[r²SCAN ΔSCF] CuAu-I ordered InGaAs2 in P-4m2, Be on Ga's site next to a vacancy of As, In and Ga in alternate (001) planes (the real alloy is mostly random), charge 0, atom: Be with 3 As at 2.21 to 2.23 Å, part of the defect (remark: such values missed their lab check, which had only other elements; one k-point can split like atoms by about 0.3 eV; functionals differ on Be's initial-state shifts): initial-state part of the Be 1s shift (relative to Be on Ga's site at charge -1) = 0.39 eV, final-state (screening) part of the Be 1s shift (relative to Be on Ga's site at charge -1) = 0.15 eV
[DD-PBE0 on HSE06 geometries] β-Si3N4, Ag-for-Si substitution (Ag_{Si}), charge +1, spin 2, about Cs symmetry, nucleus: Si with 4 N at 1.69 to 1.74 Å, 3.6 Å from the atom with the most spin, mean of 2 alike (remark: the ground state is unsure; the isotropic part lacks core polarization): isotropic ²⁹Si hyperfine coupling a = 5.69 MHz, axial ²⁹Si hyperfine coupling b (A∥ = a + 2b) = 0.24 MHz
[HSE06 on r²SCAN geometries] a-In-Ga-O (cation ratio In:Ga = 1:2), In atom (bonded to 6 O; to 5 O without the defect; 2.61 Å from the defect) at interstitial H (charge +1; as a hydroxyl; nearest metals Ga at 2.5 Å, In at 2.6 Å, Ga at 2.7 Å, Ga at 2.8 Å and In at 3.2 Å) (remark: such values missed their lab check, which had only other elements; a learned potential made the glass): quadrupole coupling C_Q of ¹¹⁵In = 343 MHz
[r²SCAN with a full core hole] amorphous In2O3, O atom (neighbours In at 2.01 Å (which has 5 O), In at 2.08 Å (5 O), In at 2.09 Å (5 O); 2.44 Å from the defect) at an O vacancy (charge +2; the missing O was bonded to 3 In; nearest metals In at 2.1 Å, In at 2.2 Å, In at 2.4 Å, In at 2.8 Å and In at 3.3 Å), 1 eV broadening, energy scale calibrated to ZnO's measured peak (remark: not checked against measurements; a learned potential made the glass): peak cross-section of the O K-edge absorption (1st of 4 peaks) = 0.77 Mb, peak cross-section of the O K-edge absorption (2nd of 4 peaks) = 0.75 Mb, peak cross-section of the O K-edge absorption (3rd of 4 peaks) = 0.58 Mb, peak cross-section of the O K-edge absorption (4th of 4 peaks) = 0.33 Mb
[transition-state theory on rev-vdW-DF2//r²SCAN+rVV10] α-cristobalite SiO2(101) surface with a single-silanol density of 4.9 nm⁻², reaction O-Mn(C5H5)* + N2H4 → O-Mn(NHNH2)* + CpH (co-reactant's ligand exchange; following O-H* + MnCp2 → O-Mn(C5H5)* + CpH; the grafted Mn is bonded to one O and one OH of the surface), 1.63 nm² cell (remark: r2SCAN+rVV10 missed its lab check on barriers; the products lie above the transition state; the reference surface isn't in its lowest form): log10 of the rate of crossing the barrier in s⁻¹ (from the gas at 1 Torr, per free site, 100 °C) = 1.9, log10 of the rate of crossing the barrier in s⁻¹ (from the gas at 1 Torr, per free site, 200 °C) = 1.6, log10 of the rate of crossing the barrier in s⁻¹ (from the gas at 1 Torr, per free site, 300 °C) = 1.5, log10 of the rate of crossing the barrier in s⁻¹ (from the gas at 1 Torr, per free site, 400 °C) = 1.4, log10 of the rate constant of crossing the barrier in s⁻¹ (from the adsorbed state, 100 °C) = 1.9, log10 of the rate constant of crossing the barrier in s⁻¹ (from the adsorbed state, 200 °C) = 4.1
[r²SCAN with semicore states] amorphous In-Ga-Zn oxide (In:Ga:Zn = 3:1:1), In atom (bonded to 5 O at 2.03 to 2.59 Å), defect-free, quenched sample 8 (remark: such values missed their lab check, which had only other elements; a learned potential made the glass): quadrupole coupling C_Q of ¹¹⁵In = 280 MHz
[r²SCAN molecular dynamics] initially bare amorphous HfO2, then modified (O replaced by 2 F: 7.5 per nm²), recoil ejection of HfF from the surface, kick along the outward normal to the group HfF as a whole, which has 6 Hf-F bonds to the surface and whose Hf lies 1.82 Å below the highest atom, 1.19 nm² cell at 0 K, one trajectory after a recoil of 8.571 eV (remark: may be off, as the trajectory didn't conserve energy well; a learned potential made the glass): angle of its flight from the normal (as the HfF4 comes clear) = 24 degrees, kinetic energy of its lateral motion (as the HfF4 comes clear) = 0.07 eV, kinetic energy of its rotation and vibration (as the HfF4 comes clear) = 0.77 eV, kinetic energy of the slab (as the HfF4 comes clear) = 1.36 eV, largest displacement in the slab (as the HfF4 comes clear) = 3.59 Å
[r²SCAN on HSE06 geometries] Ge, substitutional Ta impurity (Ta_{Ge}), at the measured lattice, charge -1, spin 1, about Td symmetry: net spin on all the Ge atoms = 0.62 electrons, net spin on all the Ta atoms = 1.38 electrons
[harmonic transition-state theory on optB88-vdW//rev-vdW-DF2] SiH2I2* → SiHI2* + H* on Br-precovered, Si-terminated TaSi2(10-12) (7.9 Br/nm²), 1.53 nm² cell (remark: the same calculation in rev-vdW-DF2 missed its lab check on clean surfaces' barriers; the surface itself rearranges; an adsorbed state may be short-lived; it may split as it lands; the layer has a lower arrangement that the search missed; the layer rearranges into a higher form than its reference, and a lower one may exist; may include a further rebuilding of the surface; the barrier may be far too high, as the top wasn't joined to the reactant; no saddle, as the path falls straight to the products): log10 of the forward rate constant in s⁻¹ (200 °C) = -12.3, log10 of the forward rate constant in s⁻¹ (300 °C) = -8.0, log10 of the forward rate constant in s⁻¹ (400 °C) = -5.0
[a collision-limit estimate on CCSD(T)//PBE0-D3(BJ)] gas-phase reaction Y(SiH3)3 → Y(SiH3)2 + SiH3 (remark: not checked against measurements): log10 of an upper bound on the high-pressure rate constant in s⁻¹ (200 °C) = -9.4, log10 of an upper bound on the high-pressure rate constant in s⁻¹ (300 °C) = -4.7, log10 of an upper bound on the high-pressure rate constant in s⁻¹ (400 °C) = -1.5
[DFT-r2SCAN] amorphous phase of In-Ga-Zn-O with 3:2:1 cation stoichiometry, O atom (bonded to 2 In and 1 Ga; 2.65 Å from the defect) at an O vacancy (charge +2; the missing O was bonded to 1 In, 2 Ga and 1 Zn; nearest metals In at 2.3 Å, Zn at 2.4 Å, Ga at 2.6 Å, Ga at 2.7 Å and Ga at 3.1 Å) (remark: such values missed their lab check; a learned potential made the glass): quadrupole coupling C_Q of ¹⁷O = 5.23 MHz, field-gradient asymmetry η = 0.41
[DFT-PBEsol] Co2Si in Pnma, randomly distributed Si vacancies, 3.1 per 100 lattice sites, or 9% of the Si sites, begun with parallel moments: density = 7.87 g/cm³, volume change from the perfect crystal with as many sites (uncertain by 0.5 points or more) = -1.4 %
[DFT-PBEsol] GaSb, Ta-for-Ga substitution (Ta_{Ga}), neutral, 2 unpaired electrons (remark: the host's gap nearly or wholly closes in this functional; sensitive to a small gap between the defect's levels): stretching force constant between Ta and Sb (the 4 nearest Sb) = 8.2 eV/Å²
[optB88-vdW//rev-vdW-DF2] CH3C(CH2)CH3 adsorbed on Al/Cu-terminated θ-CuAl2(101) (remark: the same calculation in rev-vdW-DF2 missed its lab check on binding energies): harmonic free energy of adsorption at 10 Pa (200 °C) = 0.63 eV, harmonic free energy of adsorption at 10 Pa (300 °C) = 0.85 eV, harmonic free energy of adsorption at 10 Pa (400 °C) = 1.08 eV
[r²SCAN on HSE06 geometries] h-BN in P6_3/mmc, Mg–B complex (Mg_{B}–B_{N}), at the measured lattice, charge 0, spin 1/2, about C1 symmetry, nucleus: B with 2 N at 1.42 to 1.47 Å and 1 B at 1.61 Å, 1.61 Å from the atom with the most spin, mean of 2 alike (remark: in a test radical the isotropic part was over 25% off the all-electron value): isotropic ¹¹B hyperfine coupling a = -23.6 MHz, axial ¹¹B hyperfine coupling b (A∥ = a + 2b) = 3.43 MHz
[rev-vdW-DF2] HCHO* dissociation to CH2* + O* on PF3/Rh(111) with 3.0 PF3 species/nm², 1.01 nm² cell (remark: this method missed its lab check on clean surfaces' barriers; any barrier to entering the layer is left out): energy of the transition state relative to the gas-phase reactant = -0.07 eV
[r²SCAN ΔSCF on r²SCAN+rVV10 geometries] clean GaAs(110), surface Ga atom (bonded to 3 As, and to Cl of the adsorbate; 0.2 Å below the adsorbate-free surface's top heavy atom) beside reacted Cl2 (split into Cl (on As) and Cl (on Ga)), coverage 0.74 per nm² (remark: its lab check passed, but had no case like this; other products may be lower): core-level Ga 2p3/2 binding-energy shift (relative to the substrate's own line) = 0.14 eV, initial-state part of the Ga 2p3/2 shift (relative to the substrate's own line) = -0.24 eV, final-state (screening) part of the Ga 2p3/2 shift (relative to the substrate's own line) = 0.38 eV
[DFT-HSE06] ZrO2 (polar orthorhombic, No. 29) doped with Sc on 6.25% of cation sites and H on 3.12% of anion sites, stress-free, one quasi-random Zr30Sc2O62H2 cell: mean static permittivity (at fixed strain) = 24.1, static permittivity along the long axis a (at fixed strain) = 20.5, static permittivity along b (at fixed strain) = 25.5, static permittivity along the polar axis c (at fixed strain) = 26.3
[optB88-vdW//rev-vdW-DF2] SiHI2 on the Si-terminated PtSi(011) surface (axes b < a < c) with a precoverage of 15.8 Si per nm², 1.58 nm² cell (remark: the same calculation in rev-vdW-DF2 missed its lab check on clean surfaces; the surface itself rearranges; the search may have missed a lower arrangement of the layer): formation energy (against HI(g), SiH4(g) and H2(g)) = -2.77 eV, change in adsorption energy from the clean surface (positive if weaker) = -0.05 eV
[HSE06 on r²SCAN geometries] a-Ga-Zn-O (cation ratio Ga:Zn = 2:1), O atom (neighbours Ga at 1.87 Å (which has 4 O), Ga at 1.93 Å (5 O), Zn at 1.94 Å (4 O); 2.36 Å from the defect) at interstitial H (charge -1; as H on metal; nearest metals Ga at 1.5 Å, Zn at 2.2 Å, Ga at 2.7 Å, Ga at 3.2 Å and Zn at 3.7 Å) (remark: such values missed their lab check; a learned potential made the glass; usually not the lowest form at this charge): quadrupole coupling C_Q of ¹⁷O = 3.53 MHz, field-gradient asymmetry η = 0.38
[DFT (LDA)] single-layer NbOI2 sheet with the NbOI2-type lattice, at -1% biaxial strain, relaxed from a polar start (remark: not checked against measurements; it has no polar well): lattice constant along the metal-oxygen chain axis = 3.795 Å, lattice constant along the halogen-bridged axis = 7.328 Å, thickness between its outer atomic planes = 4.55 Å, metal dimerization (long minus short metal-metal distance across the halogen bridges) = 1.213 Å, 2D stress along the metal-oxygen chain axis (positive if tensile) = -2.75 N/m, 2D stress along the halogen-bridged axis (positive if tensile) = -0.74 N/m
[r²SCAN-D4/SMD//B3LYP-D4] the aqueous cleavage of the Si-Si bond of SiH(OSiH3)(SiH3)-SiH3 (a cluster model of silicon's native oxide) by HF with H3O⁺, 3 further explicit waters, etchant at 1 mol/L, its parts already together, direct path with no adduct (remark: this method missed its lab check): Gibbs energy of the reactant complex relative to the separated reactants (25 °C) = 35.4 kJ/mol, Gibbs energy of the transition state relative to the separated reactants (Si-F forms, Si-Si breaks and 4 H transfers, 25 °C) = 127.7 kJ/mol, Gibbs energy of the product complex relative to the separated reactants (25 °C) = -68.6 kJ/mol
[DFT-r2SCAN] 4H-SiC in P6_3mc, C–Ti complex (C_{i}–Ti_{Si}), 4H polytype, charge -1, Cs symmetry, local vibrational mode: the 2nd highest of 3, an asymmetric Si-C-Ti stretch (remark: may lie within the host's longitudinal optical band): share of the mode's kinetic energy (on the defect's C) = 0.42, share of the mode's kinetic energy (on a C 1.38 Å from the defect's C) = 0.30, share of the mode's kinetic energy (on a Si 1.71 Å from the defect's C) = 0.14, angle of the motion from the c axis (for the defect's C) = 19 degrees
[RPBE] Mn diffusion along the Σ7 (21-30)[0001] symmetric tilt grain boundary in hcp Ru (remark: the same calculation in r2SCAN missed its lab check): segregation energy from its most stable site in bulk Ru (negative if bound) = -0.43 eV
[r²SCAN+rVV10] ZnO(10-10)-supported Zn_2 (clean surface, wurtzite phase), lowest flat-lying form: shortest Zn-Zn distance within the cluster = 3.23 Å, shortest distance to a surface O atom = 2.04 Å, net Bader charge on the cluster = 0.52 e, net Hirshfeld spin moment on the cluster = 0.0 μB, adhesion energy against the free cluster frozen in this shape (positive if bound) = 1.97 eV
[r²SCAN+rVV10] isolated slab with 8 metal-atom layers built from bulk P21/c Hf0.5Zr0.5O2 in the (110) orientation, Hf and Zr in alternate planes, with 1 × (3 O replaced by 2 N) on each face per 38 Å² cell (remark: not checked against measurements): mean bond length of O bound to 2 cations (at the face with the lower vacuum level) = 2.07 Å, mean Bader charge of O bound to 2 cations (at the face with the lower vacuum level) = -1.38 e, mean bond length of O bound to 3 cations (at the face with the lower vacuum level) = 2.12 Å, mean Bader charge of O bound to 3 cations (at the face with the lower vacuum level) = -1.32 e
[PBEsol on HSE06 geometries] rutile SnO2 in P42/mnm, In on Sn's site, charge +1, spin 1, about C2v symmetry (remark: not a gapped ground state in this method): net spin on all the In atoms = -0.01 electrons, net spin on all the O atoms = 2.06 electrons, net spin on all the Sn atoms = -0.05 electrons
[RPBE] W adatom on the Si-terminated (101) surface of C11b WSi2, ideal cut, lowest-energy termination (remark: the same calculation in r2SCAN missed its lab check on pure metals' adatoms; a lower path may exist; uses lower magnetic states in which it wasn't relaxed; this ideal face wouldn't be stable in equilibrium): migration barrier (across [010]) = 1.85 eV
[harmonic transition-state theory on rev-vdW-DF2] the reaction Ti(N(CH3)2)2Cl2* + Si* → Ti(N(CH3)2)2Cl* + SiCl* on Si-terminated C49-TiSi2(021) (axes a < c < b) (remark: this method missed its lab check on barriers): log10 of the forward rate constant in s⁻¹ (200 °C, per site at unit coverages) = 6.4, log10 of the forward rate constant in s⁻¹ (300 °C, per site at unit coverages) = 7.4, log10 of the forward rate constant in s⁻¹ (400 °C, per site at unit coverages) = 8.0, log10 of the backward rate constant in s⁻¹ (300 °C, per site at unit coverages) = 5.5
[r²SCAN ΔSCF on r²SCAN+rVV10 geometries] bare Si(100), with buckled dimers (p(2×2)), N atom (in C2H6N; bonded to 2 C, and to Si of the surface) of reacted Ta(NMe2)5 (split into C6H18N3Ta (on Si) and 2 × C2H6N (on Si)), coverage 0.85 per nm² (remark: not checked against measurements; other products may be lower): core-level N 1s binding-energy shift (relative to N bonded to 2 C and Ta in gaseous Ta(NMe2)5, a mean over 5 such atoms) = 0.54 eV, initial-state part of the N 1s shift (relative to N bonded to 2 C and Ta in gaseous Ta(NMe2)5, a mean over 5 such atoms) = 1.77 eV, final-state (screening) part of the N 1s shift (relative to N bonded to 2 C and Ta in gaseous Ta(NMe2)5, a mean over 5 such atoms) = -1.23 eV
[LDA on r²SCAN+rVV10 geometries] free-standing (111) slab of polar orthorhombic (Pca21) HfO2 with 6 cation layers, polar axis c, with 1 × (OH⁻ added on the positive face and H⁺ added on the negative face), doped with 2 Al for Hf and 1 O vacancy per 45 Å² cell, dopants in the outermost cation layer at the polarization's negative face (remark: not checked against measurements; includes a lasting rearrangement of the host): solution energy (taking up corundum and giving off monoclinic HfO2) = 0.701 eV per Al
[PBE0-D3(BJ)/SMD//B3LYP-D4 with 12 explicit outer waters] aqueous equilibrium [Cu(C10H13N2O8)(H2O)]²⁻ ⇌ [Cu(C10H12N2O8)(H2O)]³⁻ + H⁺, ligand, in any protonation state: ethylenediaminetetraacetate (remark: the same calculation in ωB97M-V/SMD missed its lab check; the method's mean absolute error on like measurements is 2.2 log units): pKa at 25 °C = 7.8